First-principles data

HSE06 run on CSe2 (Cmce) finished: calculated minimum direct band gap = 2.66 eV
HSE06 run on orthorhombic Mn1 O4 Se1 (Cmcm) finished: calculated minimum direct band gap = 4.18 eV, mass per unit volume = 4.07 g/cc, formation energy ΔEcp relative to the most competing phases = 14 meV atom⁻¹; vs experiment: density = 4.175 g/cm³ (α, NiSO4 type, X-ray density)